the rock-salt CsCl (001) surface [Fm$\bar{3}$m] (3.4 Å thick film) was studied in HSE06@PBE, where its E$_{vac}$ − E$_{VBM}$ equals 6.66 eV. In the lab, CsCl (Pm-3m) shows an ionisation energy of 7.71 eV (photoelectric threshold).